{"compound": "HfGeSeTe3", "space_group": "Cmc21", "method": "LDA", "calculated smallest direct gap [eV]": 0.506}
{"compound": "In2AlN2As", "space_group": "Cm, no. 8", "method": "PET-MAD-S 1.6 (machine-learned potential)", "volume per atom [Å3/atom]": 16.8}
{"compound": "VFe2S4", "space_group": "Cm", "method": "vdW-DF-C09", "remark": "doubtful: the cells may be in different spin or electronic states, so their differences needn't come from the stated change", "N(E) within ~0.2 eV of E_F [states/eV per atom]": 0.637}
{"compound": "RuP4 (ruthenium tetraphosphide)", "space_group": "C222_1, no. 20", "method": "LDA", "heat of formation [eV per atom]": -0.52}
{"compound": "Ga5Al3N5As3", "space_group": "Pm, no. 6", "method": "PET-OMat-S (machine-learned potential)", "remark": "without LO-TO splitting", "ω_max(Γ) [1/cm]": 733}
{"compound": "strontium calcium copper nitride (SrCaCuN)", "space_group": "Cmcm, no. 63", "method": "SevenNet-l3i5 (machine-learned potential)", "VRH shear modulus G [GPa]": 22.78, "Hill Young's modulus E_H [GPa]": 57.81, "Poisson's ratio (Hill)": 0.269, "longitudinal sound speed in the polycrystalline material [km/s]": 4.317, "transverse sound velocity v_t of the polycrystalline aggregate [km/s]": 2.427, "elastic Debye temperature θ_D [K]": 286.8}
{"compound": "silver phosphide (Ag3P11)", "space_group": "Cm, no. 8", "system": "at a pressure of 1.5 GPa", "method": "PBEsol", "directionally averaged hole effective mass (harmonic mean) [m₀]": 0.316}
{"compound": "scandium manganese lead silicide (Sc4Mn4PbSi3)", "space_group": "I4mm, no. 107", "system": "collinear AFM, moments changing sign from one (110) plane to the next", "method": "optB88-vdW", "remark": "doubtful: it includes the strain energy of another functional's geometry", "ΔE vs. FM start [meV per Mn atom]": 13.20}
{"compound": "Heusler MnNi2Sb", "space_group": "Fm-3m", "system": "-1% uniaxial strain along [001]", "method": "PBEsol", "N(E) within ~0.2 eV of E_F [states/eV per atom]": 0.550, "mean Fermi velocity ⟨v_F⟩ [10⁵ m/s]": 4.529, "DOS spin polarization near E_F [%]": -10.94, "maximum atom-resolved spin moment [Bohr magnetons]": 3.492, "E(ε) − E(0) [meV/atom]": -0.147, "longitudinal stress in uniaxial tension (+) or compression (−) [GPa]": 0.162}
{"compound": "Hf3ZrO8", "space_group": "P-1", "method": "SevenNet-0+D3(BJ) (machine-learned potential)", "volume per atom [Å3/atom]": 10.0}
{"compound": "YGeTaO6", "space_group": "P-31c, no. 163", "system": "with the lattice vectors of YTiTaO6", "method": "PBEsol", "VRH shear modulus G [GPa]": 73.44, "Hill Young's modulus E_H [GPa]": 189.8, "elastic stiffness c11 [GPa]": 299.3, "elastic stiffness c12 [GPa]": 132.5, "elastic stiffness c13 [GPa]": 96.96}
{"compound": "strontium scandium sulfide (SrScS2)", "space_group": "R-3m, no. 166", "system": "with the lattice vectors of CaScS2", "method": "HSE06", "bulk modulus B_0 [GPa]": 108}